First-principles data

At the DFT (PBEsol) level, the (100) surface of NbAs2 in C2/m (16.3 Å film) shows a mean distance to the nearest neighbour of 2.606 Å, a distance between the film's outermost nuclei of 14.55 Å and a shortest distance between two atoms of 2.473 Å.

At the DFT (PBEsol) level, FeCoSi4(11-20) surface in R-3m (5.7 Å film) (remark: doubtful) shows a mean distance to the nearest neighbour of 2.278 Å, a distance between the film's outermost nuclei of 3.917 Å and a shortest distance between two atoms of 2.250 Å.